Calculated properties

1. PdCuSb₂ (space group P3̄m1): PBEsol density of states within about 0.2 eV of the Fermi level 0.420 states/eV per atom, Drude plasma energy (mean over directions) 6.647 eV, Drude plasma energy (in the basal plane) 6.964 eV, Drude plasma energy (along c) 5.964 eV, resistivity times mean free path, ρλ (mean over directions) 10.71 10⁻¹⁶ Ω m², resistivity times mean free path, ρλ (in the basal plane) 9.894 10⁻¹⁶ Ω m²
2. La₂AgMg (space group Amm2): MS-PBEl (remark: doubtful) density of states within about 0.2 eV of the Fermi level 0.958 states/eV per atom